compound  symmetry  case  theory  result
AlPS4  #112  +2% isotropic strain within the (001) plane  PBE+D3(BJ)  lowest optical phonon at the zone centre (negative if imaginary) 70.72 cm⁻¹
Si3C5  #215  -0.75% isotropic strain within the (001) plane  SevenNet-l3i5 (machine-learned potential)  lowest optical phonon at the zone centre (negative if imaginary) 363.6 cm⁻¹
MoP  #194  -  GGA-PBEsol  lowest optical phonon at the zone centre (negative if imaginary) 178.7 cm⁻¹
PbTlBr3  #221  -  GGA-PBEsol  lowest optical phonon at the zone centre (negative if imaginary) -49.63 cm⁻¹; birefringence (extraordinary less ordinary index) 0.000